We ran r2SCAN meta-GGA on the Al5Mn (10-10) surface (P-62m) (t_film = 12.1 Å) and found that its work function is 3.77 eV.

When the Ga2PtRhCa (100) surface (P4/nmm) (t_film = 4.2 Å) is calculated with HSE06 hybrid DFT, the work function is 3.88 eV.

We ran HSE06 hybrid DFT on the TiZr2C2 (010) surface (C2/m) (t_film = 7.0 Å) and found that its work function is 3.65 eV.

We ran GGA-PBEsol on the SnVO2 (11-20) surface (R-3m) (t_film = 6.1 Å) (remark: doubtful: the cells may be in different spin or electronic states, so their differences needn't come from the stated change) and found that its work function is 4.13 eV.

When the ZnRhSc2 (110) surface (P4/mmm) (t_film = 4.6 Å) is calculated with GGA-PBEsol, the work function is 3.56 eV.

When the RuB (10-10) surface (P63/mmc) (t_film = 7.4 Å) is calculated with r²SCAN+SOC, the work function is 5.05 eV.

We ran DFT-LDA on the PtCoFe (110) surface (I4mm) (t_film = 9.5 Å) and found that its work function is 5.31 eV.

We ran GGA-PBEsol on a (100) film of ZrIrSi (about 13 Å thick, with Pb for the outermost Si) and found that its work function is 4.21 eV.

When the (010) surface of Co2Ag3Al3 (Cm) (5.7 Å film) is calculated with HSE03 (remark: doubtful), the work function is 4.18 eV.

We ran HSE06 hybrid DFT on the ZnCuLa4 (110) surface (P4/mmm) (t_film = 7.9 Å) and found that its work function is 2.76 eV.

When the Hf4CN3 (11-20) surface (P-3m1) (t_film = 7.9 Å) is calculated with r²SCAN+D3(BJ)-ATM, the work function is 3.91 eV.

When the Cu6NiPt (010) surface (C2/m) (t_film = 9.1 Å) is calculated with r2SCAN meta-GGA, the work function is 4.88 eV.